Simulation summary

Formula, Symmetry, Case, Method, Result
MnFe₂PdNi₂, "Pmmm, No. 47", -, GGA-PBEsol, longest Pd bond length in the first coordination shell 2.601 Å
TiPd₂Ag₄, "C2/m, No. 12", +0.5% uniaxial strain along [010], r2SCAN meta-GGA, longest Pd bond length in the first coordination shell 3.126 Å
MnPd₄, "P1̄, No. 2", +1% uniaxial strain along [010], r2SCAN meta-GGA, longest Pd bond length in the first coordination shell 2.792 Å; mean ε_trans -0.343 %
Pd₃Co₂In₂, "C2/m, No. 12", -1.5% biaxial strain in the (100) plane, GGA-PBEsol, longest Pd bond length in the first coordination shell 2.934 Å; out-of-plane strain ε_⊥ for the (100) orientation 2.078 %
C₆H₁₆I₂N₂Pd, "C2/c, No. 15", at 1 GPa, r2SCAN+rVV10, longest Pd bond length in the first coordination shell 2.125 Å; volume change -5.959 %
La₄NiPdN₄, "Cmmm, No. 65", -, r2SCAN meta-GGA, longest Pd bond length in the first coordination shell 2.084 Å
Co₃PdNi₄, "C2/m, No. 12", -2% biaxial strain in the (100) plane, GGA-PBEsol, longest Pd bond length in the first coordination shell 2.554 Å; out-of-plane strain ε_⊥ for the (100) orientation 2.213 %
FePd₆Ni₂, "Fmmm, No. 69", -, GGA-PBEsol, longest Pd bond length in the first coordination shell 2.791 Å
Pd₃Au₂Al, "Cmmm, No. 65", -1% biaxial strain in the (001) plane, r2SCAN meta-GGA, longest Pd bond length in the first coordination shell 3.222 Å; out-of-plane strain ε_⊥ for the (001) orientation 1.593 %
Pd₂B, "Pnnm, No. 58", +0.75% biaxial strain in the (001) plane, r2SCAN meta-GGA, longest Pd bond length in the first coordination shell 2.152 Å; out-of-plane strain ε_⊥ for the (001) orientation -0.800 %
Ag₃Pd₂Sn, "C2, No. 5", at 7.5 GPa, r2SCAN meta-GGA, longest Pd bond length in the first coordination shell 2.891 Å; volume change -5.226 %
Rh₆PdCu, "C2/m, No. 12", -0.75% biaxial strain in the (001) plane, r2SCAN meta-GGA, longest Pd bond length in the first coordination shell 2.711 Å; out-of-plane strain ε_⊥ for the (001) orientation 0.698 %
Pd₅NiGe₄, "Pm, No. 6", +1.5% uniaxial strain along [100], r2SCAN meta-GGA, longest Pd bond length in the first coordination shell 3.189 Å; mean ε_trans -0.724 %
CaCePd₂As₂, "Pmma, No. 51", -1.6% uniaxial strain along [001], GGA-PBEsol, longest Pd bond length in the first coordination shell 2.486 Å; mean ε_trans 0.674 %
PdInF₆, "P1̄, No. 2", -, r2SCAN meta-GGA, longest Pd bond length in the first coordination shell 2.138 Å
MnCoPd₂Ni₈, "P1̄, No. 2", -, r2SCAN meta-GGA, longest Pd bond length in the first coordination shell 2.617 Å
SrPd2In, Pmma, -1% biaxial strain in the (001) plane, r2SCAN meta-GGA, longest Pd bond length in the first coordination shell 3.417 Å; out-of-plane strain ε_⊥ for the (001) orientation 0.785 %
Fe₂Pd₅, "C2/c, No. 15", -0.8% uniaxial strain along [010], GGA-PBEsol, longest Pd bond length in the first coordination shell 2.931 Å; mean ε_trans 0.281 %
Pd₂CoSn₄, "C2/m, No. 12", -3% biaxial strain in the (001) plane, r2SCAN meta-GGA, longest Pd bond length in the first coordination shell 3.335 Å; out-of-plane strain ε_⊥ for the (001) orientation 3.999 %
C₂₂H₁₈Cl₂N₂Pd, "P1̄, No. 2", at 6 GPa, r2SCAN+D3(BJ), longest Pd bond length in the first coordination shell 1.997 Å; volume change -19.10 %
Fe₂PdAl₂B₂, "Cmmm, No. 65", -2.4% biaxial strain in the (001) plane, GGA-PBEsol, longest Pd bond length in the first coordination shell 2.879 Å; out-of-plane strain ε_⊥ for the (001) orientation 2.286 %
PtPdV₆Si₄, "Pm, No. 6", -1% uniaxial strain along [010], r2SCAN meta-GGA, longest Pd bond length in the first coordination shell 2.962 Å; mean ε_trans 0.494 %
BaAg2Pd, Cmcm, +1.6% biaxial strain in the (100) plane, r2SCAN meta-GGA, longest Pd bond length in the first coordination shell 3.336 Å; out-of-plane strain ε_⊥ for the (100) orientation -1.166 %
Ir₃Fe₃Pd, "Cmcm, No. 63", at 3 GPa, r2SCAN meta-GGA, longest Pd bond length in the first coordination shell 2.736 Å; volume change -1.447 %